Computed values

At the r²SCAN+rVV10 level, Sr6N2Te3 [R-3c] (remark: without LO-TO splitting) shows a highest-frequency Γ mode without LO–TO splitting of 460 1/cm.